formula & symmetry & case & measured & method & remark & result \\
\hline
tetragonal Pd5AuSb (palladium gold antimonide) & No. 123 & - & - & r2SCAN & - & lattice constant a 4.042 Å; lattice constant c 7.323 Å; density 11.81 g/cm³; mean distance to the nearest neighbour 2.685 Å; mean distance from Sb to its 8 nearest neighbours 2.627 Å \\
gamma-Nb4N3 & I4/mmm & Mg substituting for Nb (5-fold site), 12.5% Mg & - & r2SCAN & - & lattice constant a 4.386 Å; lattice constant c 8.596 Å; mean distance from the doped site to its 5 nearest neighbours 2.156 Å; change in volume per atom -0.661 % \\
tetragonal intermetallic MgPt2Ga & No. 139 & point defect Li(Mg), sublattice concentration 1/8 & - & r2SCAN & - & lattice constant a 4.055 Å; lattice constant c 7.191 Å; mean distance from the doped site to its 12 nearest neighbours 2.731 Å; change in volume per atom -1.008 % \\
tetragonal Ta2Si (tantalum silicide) & No. 140 & point defect Pt(Ta), sublattice concentration 1/16 & - & r2SCAN & - & lattice constant a 6.156 Å; lattice constant c 5.032 Å; mean distance from the doped site to its 15 nearest neighbours 3.012 Å; change in volume per atom -0.720 % \\
tetragonal intermetallic Rh2PtNi & No. 123 & point defect Al(Ni), sublattice concentration 1/8 & - & r2SCAN & - & lattice constant a 3.776 Å; lattice constant c 3.804 Å; mean distance from the doped site to its 12 nearest neighbours 2.689 Å; change in volume per atom 0.415 % \\
cubic Mn3ZnC (manganese zinc carbide) & No. 221 & - & a = 3.93 Å (perovskite) & PBEsol & - & lattice constant a 3.783 Å \\
HfZr2TiO8 & C2/m & F substituting for O (next to 1 Hf and 2 Zr), 1 in 24 & - & r2SCAN & - & lattice constant a 9.592 Å; lattice constant b 6.389 Å; lattice constant c 4.816 Å; mean distance from the doped site to its 3 nearest neighbours 2.200 Å; change in volume per atom 1.149 % \\
tetragonal intermetallic TaCu2Al & No. 99 & point defect Cd(Al), sublattice concentration 1/8 & - & r2SCAN & - & lattice constant a 2.841 Å; lattice constant c 6.945 Å; mean distance from the doped site to its 13 nearest neighbours 2.812 Å; change in volume per atom 1.272 % \\
tetragonal Ba2ScAgO4 (barium scandium silver oxide) & No. 123 & - & - & r2SCAN & - & lattice constant a 4.128 Å; lattice constant c 8.415 Å \\
monoclinic Sc6SbS4 & No. 11 & point defect Pb(Sb), sublattice concentration 1/4 & - & r2SCAN & - & lattice constant a 3.780 Å; lattice constant b 18.68 Å; lattice constant c 6.348 Å; mean distance from the doped site to its 8 nearest neighbours 3.061 Å; change in volume per atom 0.399 % \\
tetragonal Ga3AlP4 (gallium aluminum phosphide) & No. 121 & point defect Sn(P), sublattice concentration 1/16 & - & r2SCAN & - & lattice constant a 5.476 Å; lattice constant c 11.10 Å; mean distance from the doped site to its 4 nearest neighbours 2.574 Å; change in volume per atom 2.274 % \\
CaIrO3-type MgGeO3 & - & point defect Au(Ge), sublattice concentration 1/6 & - & HSE06 & - & lattice constant a 2.868 Å; lattice constant b 9.480 Å; lattice constant c 6.997 Å; mean distance from the doped site to its 6 nearest neighbours 2.060 Å; change in volume per atom 4.871 % \\
hexagonal Sr2CuZn2Sb3 (strontium copper zinc antimonide) & No. 194 & - & - & r2SCAN & - & lattice constant a 4.520 Å; lattice constant c 24.24 Å \\
LiLaPtSn & F-43m & Ir substituting for Pt, 1 in 8 & - & r2SCAN & - & lattice constant a 6.945 Å; mean distance from the doped site to its 8 nearest neighbours 2.982 Å; change in volume per atom -0.055 % \\
rhombohedral intermetallic YTi2Fe9 & No. 166 & - & - & r2SCAN & doubtful & lattice constant a 4.945 Å; lattice constant c 23.71 Å \\
triclinic intermetallic Hf3Ni7 & No. 2 & point defect Ti(Hf) (12-fold site), with 16.7% titanium & - & r2SCAN & - & lattice constant a 6.396 Å; lattice constant b 6.474 Å; lattice constant c 7.612 Å; mean distance from the doped site to its 12 nearest neighbours 2.648 Å; change in volume per atom -1.703 % \\